First-principles data

crystal; space group; case; theory; remark; result; experiment
chalcopyrite cadmium silicon phosphide; -; -; HSE06 hybrid DFT; doubtful: it includes the strain energy of another functional's geometry; formation energy -0.3 eV per atom; formation enthalpy = -108.8 kJ/mol, or -0.2819 eV/atom
ordered Li2ZnSi0.5Ge0.5S4; C2, no. 5; -; DFT (PBEsol); doubtful; electron effective mass 0.59 electron masses; -
ordered PbSnMg0.5Cd0.5Se3; C2, no. 5; -; mBEEF; -; electron effective mass 0.28 electron masses; -
Al3P2As; P-4m2; neutral As-on-Al antisite (site 2 of 4), 48-atom cell, from the pure elements; DFT-LDA; doubtful: it includes the strain energy of another functional's geometry; formation energy 2.6 eV; -
L10 titanium aluminide; -; Ga at the Al position (Ga(Al)), substitution level 1/16; DFT (PBEsol); -; substitution energy -0.2 eV; -
AgBi2F8; C2/m; -; HSE06 hybrid DFT; -; calculated band gap 0.0 eV; -
SrMg3Ag2; P6/mmm; neutral Mg vacancy, 36-atom cell; r2SCAN meta-GGA; -; "mean outward shift of the defect site's first shell of neighbours -0.023 Å; largest shift of a host atom 0.095 Å"; -
LaZnSi; I41md, no. 109; (110) surface, 7.5-Å-thick slab; DFT (PBEsol); -; density of states within about 0.2 eV of the Fermi level 0.631 states/eV per atom; -